Calculated properties

PBE run on Ba2ScBiO6 [P4/mmm], lattice fixed to that of Ba2ScTaO6 finished: average distance from each atom to its closest neighbor = 2.220 Å, mean Bi-site bond distance (CN = 6) = 2.070 Å
PBEsol run on LaCrTeO6 [P-31c], +2.25% uniaxial strain along [11-20] finished: mean atomic volume = 13.3 Å³ per atom